Calculated properties

| Compound | Functional | Remark | Reaction energy for dissociation at 0 K [eV] |
|---|---|---|---|
| the gas-phase dissociation SiFBrI2⁺ → SiBrI2⁺ + F | ωB97M-V//ωB97X-D3(BJ) | not checked against measurements | 4.02 |